First-principles data

We ran DD-r2SCANH with spin-orbit coupling on cubic double perovskite AlSr2SbO6 and found that its computed VBM–CBM gap is 5.65 eV.